Computed values

Q: What does HSE give for a neutral missing Pt atom (VPt) in half-Heusler YbPtSb (24-atom cell, chemical potentials of the pure elements) (remark: doubtful: it includes the strain energy of another functional's geometry)?
A: The formation energy is 0.62 eV.